First-principles data

When the band of the O-H stretch of hydrogen-bonded OH bonded to Hf (one mode per cell) at the reacting site after the step O-Hf(C5H5)2Cl* + H2O → O-Hf(C5H5)2(OH)* + HCl (earlier: HfCp2Cl2 binds at O-H and loses Cl as HCl) on α-cristobalite SiO2(101) surface with 4.9 single silanol groups per nm² (1.6 nm² cell) is calculated with DFT-PBEsol (remark: not checked against measurements; another conformer than in r2SCAN+rVV10; the product may have lower forms; rough, from few k-points), the infrared intensity (per cell, summed over both in-plane directions) is 360 km/mol.